Simulation summary

Calculations on Ba2N3P in #64 with HSE06 yield a calculated least direct gap of 2.49 eV and a calculated band gap with spin-orbit coupling of 2.49 eV. Calculations on NbNi6Ti in #187 with r2SCAN yield a nearest neighbours (Ni–Ni) of 2.46 Å, a nearest neighbours (Nb–Ni) of 2.54 Å and a nearest neighbours (Ti–Ni) of 2.54 Å.